Calculated properties

compound; symmetry; case; method; remark; result; observed
shandite-type Pb₂Rh₃Se₂; -; neutral rhodium-on-lead antisite (Rh(Pb)) (8-fold site), supercell size: 28 atoms; DFT-r2SCAN; -; "mean radial displacement of the defect's first coordination shell (positive outward) -0.060 Å; maximum host-atom displacement 0.184 Å"; -
Y2AlSi2; Immm; (100) surface, 4.1 Å film; MACE-MPA-0 (machine-learned potential); -; surface energy σ 1.26 J/m^2; -
boron phosphide; -; (110) surface slab, ~11 Å thick, outermost P replaced by As; PBE0@PBE; -; theoretical direct band gap 2.916 eV; -
orthorhombic ordered GaP₀.₇₅As₀.₂₅; Amm2; neutral vacancy on the phosphorus sublattice (V(P)) (site 2 of 2), supercell size: 32 atoms; DFT-PBE; doubtful: the moment doesn't fit the electron count, so bands are partly filled on this k-mesh; "total spin magnetic moment of the cell 0.881 Bohr magnetons; max. atomic spin moment ms 0.068 Bohr magnetons"; -
trigonal HfCu₂P₂; P3̄m1; -; PET-OMAD-S (machine-learned potential); -; atomic volume 14.9 Å³ per atom; -
trigonal PtSnSe₄; P3̄m1; -; DFT-PBE; -; average DOS within approximately ±0.4 eV of the Fermi level 0.211 states/eV per atom; -
Li3Sb; Immm; -; DFT-PBEsol; -; highest Gamma-point phonon wavenumber of the calculated cell 402.6 cm-1; -
rhombohedral ordered InGa₀.₅Al₀.₅O₃; R3; -; r2SCANh; doubtful: it includes the strain energy of another functional's geometry; ΔE_mix vs. R3 In₃AlO₆ and R3 Ga₃AlO₆ 8.537 meV atom⁻¹; -
VMo3Te8; Pm; -; rVV10; -; average DOS within approximately ±0.4 eV of the Fermi level 0.444 states/eV per atom; -
monoclinic Ga₂TaScSi₂; C2; -; PET-OMAD-S (machine-learned potential); -; E_form -0.36 eV atom⁻¹; -
tetragonal ordered Sc₀.₆Ga₀.₄N; I4/mmm; -; PET-OMAD-S (machine-learned potential); -; atomic volume 10.6 Å³ per atom; -
trigonal Zr₂HfN₃; P3̄m1; -; PET-MAD-S 1.6 (machine-learned potential); -; E_form -1.96 eV atom⁻¹; -
wurtzite zinc telluride(101̄0); -; 11.3 Å thin film; HSEsol; -; electron affinity χ 3.43 eV; ZnTe (cubic, F-43m): electron affinity = 3.5 eV
tetragonal CoMnTi₂; P4/mmm; -; RPBE; doubtful: it includes the strain energy of another functional's geometry; E_form -0.34 eV atom⁻¹; -
orthorhombic germanium monosulfide; -; 2D sheet, 1L nanosheet; rev-vdW-DF2; -; "avg. NN distance rNN 2.413 Å; z_max − z_min of the atomic positions 2.590 Å; cell length a 3.629 Å; length of lattice vector b 4.423 Å"; -
TiAl2; I41/amd; (001) surface, 18.2 Å film; DFT-PBE; -; surface energy σ 1.58 J/m^2; -